crystal & space group & theory & result \\
\hline
BaPd6As2 & P4/mmm, no. 123 & r2SCAN & number of 4p electrons per arsenic atom in filled states 3.8; occupied As 4p band centre relative to EF -3.76 eV \\
RbSn2Br5 & I4/mcm, no. 140 & r2SCAN+rVV10 & number of 4p electrons per rubidium atom in filled states 6.0; barycentre of the filled part of the Rb 4p band referenced to the valence band edge Ev -9.59 eV; number of 5s electrons per tin atom in filled states 1.9; barycentre of the filled part of the Sn 5s band referenced to the valence band edge Ev -4.77 eV; number of 5p electrons per tin atom in filled states 1.5; number of 4p electrons per bromine atom in filled states 5.4 \\
BaSn4 & I4/mmm & r2SCAN & number of 5p electrons per barium atom in filled states 6.0; occupied Ba 5p band centre relative to EF -14.54 eV; number of 5s electrons per tin atom in filled states 1.5; occupied Sn 5s band centre relative to EF -7.34 eV; number of 5p electrons per tin atom in filled states 2.8; occupied Sn 5p band centre relative to EF -2.99 eV \\
Ba2Lu2O5 & Ima2, no. 46 & r2SCAN & number of 5p electrons per barium atom in filled states 5.9; barycentre of the filled part of the Ba 5p band referenced to the valence band edge Ev -11.27 eV; number of 5d electrons per lutetium atom in filled states 1.4; barycentre of the filled part of the Lu 5d band referenced to the valence band edge Ev -2.56 eV; number of 4f electrons per lutetium atom in filled states 14; barycentre of the filled part of the Lu 4f band referenced to the valence band edge Ev -2.13 eV \\
RhIrZn4Ge2 & P-6m2, no. 187 & r2SCAN & number of 4d electrons per rhodium atom in filled states 8.6; occupied Rh 4d band centre relative to EF -3.10 eV; number of 5d electrons per iridium atom in filled states 8.3; occupied Ir 5d band centre relative to EF -3.37 eV; number of 3d electrons per zinc atom in filled states 10; occupied Zn 3d band centre relative to EF -7.52 eV \\
GaAsO3 & Cm, no. 8 & r2SCAN & number of 4p electrons per arsenic atom in filled states 1.7; barycentre of the filled part of the As 4p band referenced to the valence band edge Ev -3.18 eV; number of 2p electrons per oxygen atom in filled states 4.9; barycentre of the filled part of the O 2p band referenced to the valence band edge Ev -2.72 eV \\
ZrTaSn & I4/mmm, no. 139 & r2SCAN & number of 4d electrons per zirconium atom in filled states 3.1; occupied Zr 4d band centre relative to EF -1.72 eV; number of 5d electrons per tantalum atom in filled states 4.1; occupied Ta 5d band centre relative to EF -1.85 eV; number of 5s electrons per tin atom in filled states 1.3; occupied Sn 5s band centre relative to EF -8.14 eV \\
Bi3AsO7 & P-1 & r2SCAN & number of 6s electrons per bismuth atom in filled states 1.8; barycentre of the filled part of the Bi 6s band referenced to the valence band edge Ev -8.38 eV; number of 6p electrons per bismuth atom in filled states 1.4; barycentre of the filled part of the Bi 6p band referenced to the valence band edge Ev -3.92 eV; number of 4s electrons per arsenic atom in filled states 0.7; barycentre of the filled part of the As 4s band referenced to the valence band edge Ev -9.87 eV \\